Computed values

We ran r2SCAN on GaIn4As2Sb3 in I-4m2 (+3% uniaxial strain along [100], other dimensions held) and found that its elastic strain energy is 7.236 meV per atom and its σ (uniaxial, tension positive) is 2.464 GPa.
We ran PBEsol on AlTiN<sub>2</sub> in Cm and found that its E<sub>form</sub> is -1.5 eV/atom.
We ran HSE06 on Y<sub>2</sub>Se<sub>3</sub> (yttrium(III) selenide) in P-3m1 and found that its onset energy of strong light absorption (abs. coeff. 10/μm) is 2.754 eV, its reflectance (589 nm) is 27.97 %, its 589 nm refractive index is 3.245, its extinction coefficient k at 589 nm is 0.000, its 193 nm refractive index is 2.058 and its extinction coefficient k at 193 nm is 2.212.
We ran HSE06+D3(BJ) on C<sub>2</sub>H<sub>9</sub>N<sub>11</sub>O<sub>8</sub> in C2/c (at 1.5 GPa) and found that its computed minimum direct band gap is 4.673 eV and its hole effective mass (harmonic mean over directions) is 3.560 m_0.
When VNa<sub>3</sub>Te<sub>4</sub> in I-43m is calculated with PET-OMAD-S (machine-learned potential), the K<sub>0</sub> is 18 GPa.
When Ti<sub>3</sub>Si in Fm-3m is calculated with PBEsol, the N(E) within ~0.2 eV of E<sub>F</sub> is 1.073 states/eV per atom, the mean carrier speed at the Fermi energy is 2.060 10⁵ m/s, the spin polarization near the Fermi level is -29.91 % and the max. atomic spin moment m<sub>s</sub> is 0.709 Bohr magnetons.
When C<sub>6</sub>H<sub>12</sub>Se<sub>2</sub> in P-1 is calculated with LDA (remark: doubtful: it includes the strain energy of another functional's geometry), the E<sub>form</sub> is -0.1 eV/atom.
We ran DSH on C<sub>2</sub>H<sub>5</sub>AsO<sub>2</sub> in P1 (at 4 GPa) and found that its computed minimum direct band gap is 7.020 eV.
When PtPdCo<sub>6</sub>Zr<sub>8</sub> in P2/m is calculated with SevenNet-l3i5 (machine-learned potential) (remark: doubtful: it relaxed to a cell whose proportions differ from the given one's by over 8%; without LO-TO splitting), the top zone-centre optical mode is 215 cm^-1.
When Bi<sub>2</sub>SrO<sub>6</sub> in P-31m (uniaxial strain ε = +3% along [11-20]) is calculated with MS1, the onset energy of strong light absorption (abs. coeff. 10/μm) is 2.492 eV, the reflectance (589 nm) is 18.60 %, the 589 nm refractive index is 2.498, the extinction coefficient k at 589 nm is 0.198, the 193 nm refractive index is 2.091 and the extinction coefficient k at 193 nm is 0.663.
When HfMnCoRh in F-43m is calculated with PET-OMat-S (machine-learned potential) (remark: without LO-TO splitting), the top zone-centre optical mode is 202 cm^-1.
When Al<sub>2</sub>Cu<sub>6</sub>CoAg<sub>3</sub> in Cm (at the lattice parameters of Ru<sub>3</sub>CoCu<sub>6</sub>Al<sub>2</sub>) is calculated with HSE03, the computed energy gap is 0.0 eV.